DFT results

At the RPBE-D3(0) on r2SCAN+rVV10 geometries level, one NO molecule interacting with a free-standing graphene sheet with a ring hexavacancy whose 6 edge atoms are each bonded to one H atom (remark: r2SCAN+rVV10 missed its lab check on the few such cases measured; a lower site may be missing; partly strain, at r2SCAN+rVV10's lattice constant) shows an energy barrier E_b for crossing the membrane from the physisorption well of 1.37 eV.